Q: What does DFT-r2SCAN give for Ca4AsSeSCl in I-4m2 (+1% uniaxial strain parallel to [100])?
A: The static dielectric constant κ is 12.1.

Task: estimate the DFT-PBEsol result for rock-salt HfN in Fm-3m (+3.6% shear strain between [110] and [001]) (remark: without LO-TO splitting).
Answer: top zone-centre optical mode 505 cm-1

Q: What does DFT-PBEsol give for AgAlSnS4 in I-4?
A: The volume is 23.2 Å^3/atom.

Task: estimate the DFT-HSE06 result for PTO in P21/m (under biaxial strain of -3% in the (100) plane).
Answer: calculated min. direct gap 4.129 eV, strain energy 7.583 meV/atom and average of the two in-plane principal stresses (tension taken as positive) -2.448 GPa

Task: estimate the DFT-HSE06 result for TiAg5 in P4/mmm (lattice parameters set to HfAg5 values).
Answer: DOS near EF (about ±0.2 eV) 0.353 states/eV per atom, spin polarization near the Fermi level 8.47 % and highest spin magnetic moment among all atomic sites 1.210 μ_B

Q: What does DFT-PBEsol give for HfZrW2Ge2 in I4mm (on the lattice of HfZrV2Ge2)?
A: The DOS near EF (about ±0.2 eV) is 0.409 states/eV per atom.

Q: What does r2SCAN+rVV10 give for Mg9InSi2 in P4/mmm?
A: The DOS near EF (about ±0.4 eV) is 0.340 states/eV per atom.

Q: What does MACE-MPA-0 (machine-learned potential) give for Sr2MgBN3 in P4/mmm?
A: The E_f is -0.80 eV atom⁻¹.

Q: What does PET-OMAD-S (machine-learned potential) give for NbInGa in Cmcm?
A: The E_f is -0.16 eV atom⁻¹.

Task: estimate the HSE12s result for TaCr2 in I41/amd (remark: doubtful: this method may have relaxed the cell to another structure than the given one).
Answer: DOS near EF (about ±0.4 eV) 0.600 states/eV per atom

Task: estimate the DFT-PBEsol result for KRhO2 in R3m.
Answer: effective mass of electrons 1.27 m₀

Task: estimate the DFT (LDA) result for AgPCO in P21/m.
Answer: effective mass of electrons 0.49 m₀

Task: estimate the DFT-r2SCAN result for WCoIr in Imm2.
Answer: lowest optical phonon frequency at Γ (imaginary shown as negative) 124.8 cm-1

Task: estimate the SevenNet-l3i5 (machine-learned potential) result for Li2SrO2 in P-3m1.
Answer: bulk elastic modulus 71 GPa

Q: What does SCAN+rVV10 give for CaMg2Se3 in Immm (remark: doubtful)?
A: The effective mass of electrons is 0.46 m₀.

Q: What does AFQMC give for B2Al2NP3 in C2?
A: The E_coh is 4.799 eV atom⁻¹.

Task: estimate the DFT-PBEsol result for Sc2MnRu2Sn in C2/m.
Answer: volume 16.1 Å^3/atom

Task: estimate the DFT-PBEsol result for Na2CuRhCl6 in R3 (remark: without LO-TO splitting).
Answer: top zone-centre optical mode 327 cm-1

Q: What does DFT (LDA) give for ZnIn4P4S in R3m?
A: The effective mass of electrons is 0.05 m₀.

Task: estimate the DFT-HSE06 result for RbBa2O6At in R-3.
Answer: lowest optical phonon frequency at Γ (imaginary shown as negative) 66.43 cm-1

Task: estimate the DFT-PBEsol result for TaNbCuAl3 in R3m (-2% uniaxial strain along [1-100]).
Answer: strain energy 5.611 meV/atom and stress along the uniaxial loading direction (positive for tension) -6.165 GPa

Task: estimate the DFT-r2SCAN result for K2OsZnC6N6 in Fm-3m.
Answer: mass per unit volume 2.734 g/cm³, mean NN distance 1.610 Å, lattice parameter a 10.60 Å and mean bond length between the K site and its 24 nearest neighbours 3.793 Å

Task: estimate the DFT-PBEsol result for SrFe2Sb2 in P-3m1.
Answer: E_f -0.12 eV atom⁻¹

Q: What does DFT-HSE06 give for Cu3Ir4Pb2 in P-3m1?
A: The DOS near EF (about ±0.2 eV) is 0.400 states/eV per atom.